## La$_{2}$Pd$_{12}$Si$_{7}$ (space group P-3)
r2SCAN results
resistivity × MFP, worst axis: 33.4 ×10⁻¹⁶ Ω m²

## Y$_{7}$OsBr$_{12}$ (space group R-3)
r2SCAN+rVV10 results
resistivity × MFP, worst axis: 278 ×10⁻¹⁶ Ω m²
spin polarization P of the electric current: -100 %

## Ca2RhGa (space group P21/m)
r2SCAN results
resistivity × MFP, worst axis: 45.3 ×10⁻¹⁶ Ω m²

## TiFe$_{4}$Al$_{8}$ (space group I4/mmm)
r2SCAN results
resistivity × MFP, worst axis: 29.9 ×10⁻¹⁶ Ω m²
spin polarization P of the electric current: 37 %

## SrLaAu2 (space group Amm2)
r2SCAN results
resistivity × MFP, worst axis: 31.3 ×10⁻¹⁶ Ω m²

## Sc$_{6}$CoNi$_{5}$ (space group Cmmm)
r2SCAN results
resistivity × MFP, worst axis: 26.5 ×10⁻¹⁶ Ω m²

## dimolybdenum nitride (Mo$_{2}$N) (space group P6$_{3}$/mmc)
r2SCAN results
resistivity × MFP, worst axis: 8.00 ×10⁻¹⁶ Ω m²

## Na$_{6}$HgF$_{12}$ (space group R-3)
r2SCAN results
resistivity × MFP, worst axis: 125 ×10⁻¹⁶ Ω m²
spin polarization P of the electric current: -100 %